{"compound": "Zn2PCl2", "space_group": "C2/m", "method": "WC", "electron effective mass [mₑ]": 0.35}